We ran r2SCAN on LaRuSn2 (space group Cmcm) and found that its 5d-projected electron count per La site in the occupied bands is 2.0, its occupied La 5d band center relative to the Fermi level is -2.14 eV, its 4f-projected electron count per La site in the occupied bands is 0.2, its occupied La 4f band center relative to the Fermi level is -1.31 eV, its 4d-projected electron count per Ru site in the occupied bands is 7.6 and its occupied Ru 4d band center relative to the Fermi level is -1.75 eV.
When Y2MoRu3 (space group R-3m) is calculated with r2SCAN, the 4d-projected electron count per Y site in the occupied bands is 2.0, the occupied Y 4d band center relative to the Fermi level is -2.09 eV, the 4d-projected electron count per Mo site in the occupied bands is 5.1, the occupied Mo 4d band center relative to the Fermi level is -2.68 eV, the 4d-projected electron count per Ru site in the occupied bands is 7.3 and the occupied Ru 4d band center relative to the Fermi level is -2.31 eV.
We ran r2SCAN+rVV10 on C13H14AgBF4N2S2 (space group P-1) and found that its 2p-projected electron count per F site in the occupied bands is 5.6 and its mean energy of the filled fluorine 2p states measured from the valence band edge is -4.41 eV.
We ran r2SCAN on SrRhTeO6 (space group P-31c) and found that its 2p-projected electron count per O site in the occupied bands is 5.0 and its mean energy of the filled oxygen 2p states measured from the valence band edge is -3.46 eV.
When Lu2Ni2Al (space group Immm) is calculated with r2SCAN, the 5d-projected electron count per Lu site in the occupied bands is 2.2, the occupied Lu 5d band center relative to the Fermi level is -2.49 eV, the 4f-projected electron count per Lu site in the occupied bands is 14, the occupied Lu 4f band center relative to the Fermi level is -4.78 eV, the 3d-projected electron count per Ni site in the occupied bands is 8.9 and the occupied Ni 3d band center relative to the Fermi level is -2.13 eV.
When CaSc2Te4 (space group Imma) is calculated with r2SCAN+rVV10, the 3d-projected electron count per Sc site in the occupied bands is 1.7, the 5s-projected electron count per Te site in the occupied bands is 1.8, the mean energy of the filled tellurium 5s states measured from the valence band edge is -10.80 eV, the 5p-projected electron count per Te site in the occupied bands is 4.8 and the mean energy of the filled tellurium 5p states measured from the valence band edge is -2.38 eV.
We ran r2SCAN on La5B2O2N4 (space group C2/m) and found that its 5d-projected electron count per La site in the occupied bands is 1.5, its occupied La 5d band center relative to the Fermi level is -3.74 eV, its 4f-projected electron count per La site in the occupied bands is 0.2, its occupied La 4f band center relative to the Fermi level is -3.16 eV, its 2p-projected electron count per B site in the occupied bands is 1.6 and its occupied B 2p band center relative to the Fermi level is -4.88 eV.
When CuAu5 (space group Cmmm) is calculated with r2SCAN, the 3d-projected electron count per Cu site in the occupied bands is 9.8, the occupied Cu 3d band center relative to the Fermi level is -2.30 eV, the 5d-projected electron count per Au site in the occupied bands is 9.8 and the occupied Au 5d band center relative to the Fermi level is -4.47 eV.
We ran r2SCAN+rVV10 on Tl2CuS6 (space group C2/c) and found that its 6s-projected electron count per Tl site in the occupied bands is 1.9, its occupied Tl 6s band center relative to the Fermi level is -4.75 eV, its 6p-projected electron count per Tl site in the occupied bands is 0.9, its 3d-projected electron count per Cu site in the occupied bands is 9.6, its occupied Cu 3d band center relative to the Fermi level is -2.76 eV and its 3p-projected electron count per S site in the occupied bands is 4.3.
We ran r2SCAN on half-Heusler TiCoAs and found that its 3d-projected electron count per Ti site in the occupied bands is 2.9, its mean energy of the filled titanium 3d states measured from the valence band edge is -1.63 eV, its 3d-projected electron count per Co site in the occupied bands is 8.0, its mean energy of the filled cobalt 3d states measured from the valence band edge is -1.45 eV, its 4s-projected electron count per As site in the occupied bands is 1.6 and its mean energy of the filled arsenic 4s states measured from the valence band edge is -11.51 eV.
We ran r2SCAN+U on ZnUSbO6 (space group P-31c) and found that its 3d-projected electron count per Zn site in the occupied bands is 9.9, its mean energy of the filled zinc 3d states measured from the valence band edge is -4.60 eV, its 6d-projected electron count per U site in the occupied bands is 1.5, its mean energy of the filled uranium 6d states measured from the valence band edge is -3.87 eV, its 5f-projected electron count per U site in the occupied bands is 2.5 and its mean energy of the filled uranium 5f states measured from the valence band edge is -1.32 eV.
We ran r2SCAN on La2Fe3Al9 (space group C2/c) and found that its 3p-projected electron count per Al site in the occupied bands is 2.2 and its occupied Al 3p band center relative to the Fermi level is -3.26 eV.